Within r2SCAN, the recoil ejection of F from the surface of clean Si(100)-p(2×2) buckled-dimer surface after addition of 8.5 F atoms per nm² (primary knock-on atom F in the topmost position, 1 F–Si bond to the slab, directed along the normal toward vacuum, 1.18 nm² cell, 0 K) (remark: Bader's method divides the host's own bonds unreliably) is found to have an average QTAIM charge of the Si atoms directly bonded to it before the impulse of 0.86 e.